[GGA-PBEsol] WAlO4 [C2/m], molybdenum on the aluminum site, 1 out of 8 (remark: doubtful: the cells may differ in a second way, such as a distortion that only some of them made, so their differences needn't come from the stated change): computed largest energy gap near the Fermi level = 0.552 eV, computed energy gap between occupied and unoccupied states = 0.000 eV
[r²SCAN] Pt2Si3 [P6_3/mmc], titanium on the silicon site (4-fold site), 1 out of 18: ΔE_sub = -0.79 eV
[BEEF-vdW] Ag9Cu [P4/m] (remark: doubtful: it includes the strain energy of another functional's geometry): formation energy from the elements = 0.06 eV atom⁻¹
[PET-OMat-S (machine-learned potential)] HfNb2VN4 [P3m1]: c44 = 103.2 GPa, isotropic Poisson ratio (VRH) = 0.298, longitudinal wave velocity of the polycrystalline aggregate = 7.161 km/s, polycrystalline shear wave velocity = 3.839 km/s, Debye temperature derived from elastic moduli = 582.1 K
[HSE] SnSi9 [I-4], aluminum on the tin site, 1 out of 4: computed largest energy gap near the Fermi level = 1.086 eV, computed energy gap between occupied and unoccupied states = 0.000 eV
[LDA] Ta2Rh2In, (001) film, about 8 Å thick (on the ordered crystal's own axes), with Mo for the outermost Ta: work function Φ = 4.00 eV
[MACE-MPA-0 (machine-learned potential)] RhCo6Ni2Al3 [Fmmm], neutral Al-on-Co antisite (next to 4 Al, 4 Co and 4 Ni), 36-atom cell, from the pure elements: E_form = -0.71 eV
[LDA] PbCd3Se2Te2 [Cm], bismuth on the tellurium site (next to 4 Cd), 1 out of 8 (remark: doubtful: it includes the strain energy of another functional's geometry): ΔE_sub = 1.41 eV